Simulation summary

Calculations on the (213) surface of scheelite-type AgTcO4 (I41/a) with r2SCAN yield an E_surf of 0.28 J/m^2.
With HSE06, we obtain for Au2Sb3 (R-3m) a calculated VBM–CBM gap of 0.00 eV.